Calculated properties

ordered In0.2Ga0.2Al0.6As (Imm2) by PBEsol (remark: doubtful) → mean clamped-ion dielectric constant 11.20, long-wavelength index of refraction (isotropic average) 3.346
ordered Mg0.5Zn0.25Cd0.25Se (Cm), +3% biaxial strain in the (010) plane by PBEsol (remark: doubtful) → mean clamped-ion dielectric constant 6.051, long-wavelength index of refraction (isotropic average) 2.460